Simulation summary

Crystal & Space group & System & Theory & ΔH$_f$ [eV atom⁻¹] \\
\hline
AgPd2Zn & Fm-3m & started as I4/mmm & rMS-RPBEl & -0.3 \\
VCr & No. 74 & - & DFT (PBEsol) & -0.1 \\